Simulation summary

| Crystal | Space group | Functional | Result |
|---|---|---|---|
| KGa(SO4)2 | C2/m, monoclinic | r²SCAN | mean on site force constant (K) 33 N/m; mean on site force constant (Ga) 276 N/m; mean on site force constant (S) 1259 N/m; mean on site force constant (O) 381 N/m |
| K2Sm2IrO7 | R-3c, rhombohedral | r²SCAN | mean on site force constant (K) 58 N/m; mean on site force constant (Sm) 200 N/m; mean on site force constant (Ir) 735 N/m; mean on site force constant (O) 181 N/m |
| trigonal LaSc3(BO3)4 | - | r²SCAN | mean on site force constant (La) 173 N/m; mean on site force constant (Sc) 261 N/m; mean on site force constant (B) 611 N/m; mean on site force constant (O) 322 N/m |
| Fe2As | P4/nmm, tetragonal | r²SCAN | mean on site force constant (Fe) 118 N/m; mean on site force constant (As) 129 N/m |
| CaLaAlO4 | I4mm, tetragonal | r²SCAN | mean on site force constant (Ca) 118 N/m; mean on site force constant (La) 225 N/m; mean on site force constant (Al) 342 N/m; mean on site force constant (O) 187 N/m |
| SrRuF6 | C2, monoclinic | r²SCAN | mean on site force constant (Sr) 111 N/m; mean on site force constant (Ru) 718 N/m; mean on site force constant (F) 133 N/m |
| BeSiAsP | Cc, monoclinic | r²SCAN | mean on site force constant (Be) 139 N/m; mean on site force constant (Si) 244 N/m; mean on site force constant (As) 205 N/m; mean on site force constant (P) 219 N/m |
| CsNa2Cl3·2H2O | C2/c, monoclinic | r²SCAN | mean on site force constant (Cs) 27 N/m; mean on site force constant (Na) 43 N/m; mean on site force constant (O) 547 N/m; mean on site force constant (H) 266 N/m; mean on site force constant (Cl) 38 N/m |
| RbLa2NbO6 | C2/m, monoclinic | r²SCAN | mean on site force constant (Rb) 64 N/m; mean on site force constant (La) 189 N/m; mean on site force constant (Nb) 605 N/m; mean on site force constant (O) 170 N/m |
| NbCoB2 | Pnma, orthorhombic | r²SCAN | mean on site force constant (Nb) 258 N/m; mean on site force constant (Co) 236 N/m; mean on site force constant (B) 227 N/m |
| Ca5Sb2Te2 | Cmce | r2SCAN+rVV10 | mean on site force constant (Ca) 63 N/m; mean on site force constant (Sb) 96 N/m; mean on site force constant (Te) 58 N/m |
| Ni(H2PO4)2·2H2O | P21/c | r2SCAN+U+rVV10 | mean on site force constant (Ni) 197 N/m; mean on site force constant (H) 224 N/m; mean on site force constant (P) 1053 N/m; mean on site force constant (O) 446 N/m |
| M'-LuTaO4 | P2/c | r²SCAN | mean on site force constant (Lu) 217 N/m; mean on site force constant (Ta) 590 N/m; mean on site force constant (O) 238 N/m |
| NaGe2VO6 | C2/c | r2SCAN+U | mean on site force constant (Na) 52 N/m; mean on site force constant (Ge) 585 N/m; mean on site force constant (V) 301 N/m; mean on site force constant (O) 271 N/m |
| Ba2MgS3 | Pnma, orthorhombic | r2SCAN+rVV10 | mean on site force constant (Ba) 77 N/m; mean on site force constant (Mg) 112 N/m; mean on site force constant (S) 86 N/m |
| antiperovskite Sr3BiN | - | r2SCAN+rVV10 | mean on site force constant (Sr) 74 N/m; mean on site force constant (Bi) 55 N/m; mean on site force constant (N) 91 N/m |